Computed values

Compound & Symmetry & Method & Remark & Result \\
\hline
trigonal GaMnCuO3 & P3m1, #156 & r²SCAN+U & - & shear elastic modulus 44 GPa; modulus of elasticity 121 GPa \\
cubic Fe3TeI4 & P213, #198 & r²SCAN+U+rVV10 & - & shear elastic modulus 8 GPa; modulus of elasticity 20 GPa \\
rhombohedral Cd2Cu2O5 & R-3m, #166 & r2SCAN meta-GGA & the magnetic order is undecided & highest magnetic moment on any atom 0.15 μB; Js 0.06 T; abs(P(EF)) 8 %; energy by which FM order is favored over the best competing order 1 meV per magnetic atom \\
hexagonal CoFeSi & P-62m, #189 & r2SCAN meta-GGA & - & incompressibility 204 GPa \\